DFT results

Ir<sub>5</sub>Al<sub>6</sub> (C2/m), Zn at the Al position (12-fold site), 1 of 18 replaced; r2SCAN; density of states within about 0.4 eV of the Fermi level 0.232 states/eV per atom
NiMn<sub>6</sub>Pd (Pmm2); PBEsol (remark: doubtful); density of states within about 0.4 eV of the Fermi level 1.375 states/eV per atom; spin polarisation near the Fermi level -3.04 %; largest spin moment on one atom 1.171 μB
CaCu<sub>4</sub>In (F-43m), neutral In-on-Cu antisite defect, supercell size: 24 atoms; HSE12s; density of states within about 0.4 eV of the Fermi level 0.262 states/eV per atom
CsCl-type ruthenium monosilicide; PBEsol; density of states within about 0.4 eV of the Fermi level 0.163 states/eV per atom
Ta6Nb2CN3 (P2/m); OFR2; density of states within about 0.4 eV of the Fermi level 0.409 states/eV per atom
Pt<sub>4</sub>Pd<sub>5</sub>Ge<sub>4</sub> (P-1), neutral Pt-site vacancy, supercell size: 26 atoms; HSE06; density of states within about 0.4 eV of the Fermi level 0.256 states/eV per atom
UPd2Ga (Pnma, no. 62); HSE06; density of states within about 0.4 eV of the Fermi level 0.433 states/eV per atom; spin polarisation near the Fermi level 6.36 %; largest spin moment on one atom 2.059 μB
WMo2C3 (P-62m); r2SCAN+SOC; density of states within about 0.4 eV of the Fermi level 0.196 states/eV per atom
bcc vanadium metal, Ti substitutional, doped with 3.12% titanium; HSE06; density of states within about 0.4 eV of the Fermi level 1.273 states/eV per atom
PtPd<sub>3</sub>Sb (C2/m), neutral Pt-site vacancy, supercell size: 30 atoms; HSE06; density of states within about 0.4 eV of the Fermi level 0.418 states/eV per atom
Cu<sub>3</sub>SbS<sub>4</sub> (P-43m); r2SCAN; density of states within about 0.4 eV of the Fermi level 0.310 states/eV per atom
MnFe<sub>2</sub>PtCo<sub>2</sub> (P2/m); r2SCAN-L; density of states within about 0.4 eV of the Fermi level 0.716 states/eV per atom; spin polarisation near the Fermi level -56.95 %; largest spin moment on one atom 3.678 μB